1. 4H-carborundum, F_i-F_C complex, 4H polytype, charge +1, spin 1/2, on the quasi-cubic site of C, about C1 symmetry, nucleus: Si with 1 F at 1.82 Å and 3 C at 1.83 to 1.86 Å, with the most spin: PBEsol on HSE06 geometries (remark: probably depends on the cell's size) atomic spin population (Voronoi partitioning) 0.113 electrons
2. a-Al2O3 (7.2 OH/nm²), MoO2Cl2 adsorbed on a full inhibitor layer of benzotriazole (bound by benzotriazole + OH* → C6H4N3* + H2O; 3.6 per nm²), less one molecule per cell,, A = 1.11 nm² per cell: r2SCAN+rVV10 (remark: one patch of a glass that a learned potential made; the slab has a lower form) closest approach of the molecule's O to any surface H atom 1.85 Å, d(Mo_mol···N_inh), shortest 2.18 Å, vertical position of the precursor's Mo atom relative to the topmost non-hydrogen atom of the unperturbed layer, positive above -0.2 Å, net molecular charge in the adsorbed state (Bader partitioning) -0.20 e
3. alpha-trisilicon tetranitride, Al_Si defect, substitutional on Wyckoff letter c (multiplicity 6), nitrogen coordination number 4, mean neighbour distance 1.73 Å: r2SCAN net atomic charge of Al from Bader analysis, defect charge state -1 2.53 e
4. Al/InSe monolayer with one upper-face Se monovacancy (one Al atom, no substrate), relaxed adsorption geometry, approach from above, periodic sheet of 63 atoms: HSE06+rVV10 on r2SCAN+rVV10 geometries absolute HOMO level on the vacuum scale, atom side -4.98 eV, LUMO energy referenced to vacuum at the atom-bearing face -4.32 eV